Simulation summary

ScP2 (P21/c) | DFT-r2SCAN | formation energy -1.05 eV/atom